Calculated properties

At the DFT (PBEsol) level, Rb₃AgF₄ (Immm) shows an electron effective mass of 0.65 m₀.

At the DFT-LDA level, SrCaSi (F-43m) shows an electron effective mass of 0.47 m₀.

At the DFT-LDA level, AsB₃O₆ (C2) shows an electron effective mass of 1.25 m₀.

At the rVV10 level, In₃GaTe₂S₂ (Cm) (remark: doubtful: the gap is so narrow that the bands may be inverted) shows an electron effective mass of 0.12 m₀.

According to r2SCAN meta-GGA, Ru₄As₆BiP (Cm) has an electron effective mass of 0.78 m₀.

At the PBEsol+U level, MgBeZn₂O₄ (P3m1) shows an electron effective mass of 0.32 m₀.

According to DFT (PBEsol), Sr2Zn3CdO6 (C2) has an electron effective mass of 0.25 m₀.

At the HLE16 level, BaBeAsH (P3m1) shows an electron effective mass of 0.83 m₀.

At the r²SCAN+SOC level, Na₃Cu₂AuC₆ (C2/m) shows an electron effective mass of 0.30 m₀.

At the r2SCAN meta-GGA level, Cd5HgZn2S8 (P3m1) shows an electron effective mass of 0.15 m₀.

At the DFT (PBEsol) level, RbAgF2 (R-3m) shows an electron effective mass of 0.95 m₀.

At the DFT (PBEsol) level, LaAlOTe2 (Pca21) shows an electron effective mass of 0.48 m₀.

At the r2SCAN meta-GGA level, BeHgMg₂Te₄ (R3m) shows an electron effective mass of 0.14 m₀.

At the r²SCAN+D3(BJ) level, CSbO₃ (R-3m) shows an electron effective mass of 0.39 m₀.

At the HSE06 hybrid DFT level, CaMgGe (P4/nmm) shows an electron effective mass of 0.40 m₀.

At the r²SCAN+rVV10 level, BaPbWO₆ (P312) shows an electron effective mass of 0.47 m₀.

At the r2SCAN meta-GGA level, BaAg₂HfSe₄ (I222) shows an electron effective mass of 0.63 m₀.

At the DFT (PBEsol) level, CsRbHfCl₂I₄ (Cm) (remark: doubtful) shows an electron effective mass of 1.28 m₀.

According to DFT (PBEsol), CaSb₂ZrO₆ (R3) has an electron effective mass of 0.77 m₀.

According to DFT-LDA, Al₂B₄N₅P (R3) has an electron effective mass of 1.04 m₀.

At the HSEsol level, SrPdCl₄ (I4/mcm) shows an electron effective mass of 0.64 m₀.

At the DFT (PBEsol) level, BeZn₄Se₃Te₂ (Imm2) shows an electron effective mass of 0.12 m₀.

At the r2SCAN meta-GGA level, SnGeSi₄ (I-4m2) shows an electron effective mass of 0.27 m₀.

According to TASK, Ag₂HgSiTe₂Se₂ (Pc) has an electron effective mass of 0.14 m₀.

According to EV93, CaPdF₆ (Fm-3m) (remark: doubtful) has an electron effective mass of 1.76 m₀.

According to BLYP, KIrSe2 (R-3m) has an electron effective mass of 0.37 m₀.

According to DFT (PBEsol), Ca3HgF8 (Pm-3m) has an electron effective mass of 0.64 m₀.

At the DFT-LDA level, Al3PO7 (R3m) shows an electron effective mass of 0.45 m₀.

According to DFT (PBEsol), Al₅NP₄ (R3m) has an electron effective mass of 0.21 m₀.

At the r²SCAN+D3(BJ)-ATM level, LiLa2TaS4O2 (P1) shows an electron effective mass of 0.95 m₀.

At the r2SCAN meta-GGA level, CsNa2Bi (R-3m) shows an electron effective mass of 0.08 m₀.

According to r2SCAN meta-GGA, magnesium germanium nitride (Cm) has an electron effective mass of 0.23 m₀.